Benchmark for PdCdF6 (R-3)

### Lattice constant c
| source | value | notes |
|---|---|---|
| DFT (PBEsol) | 14.39 Å | calculated |
| DFT (r2SCAN) | 14.46 Å | calculated |
| expt. | 14.39 Å | LiSbF6 type |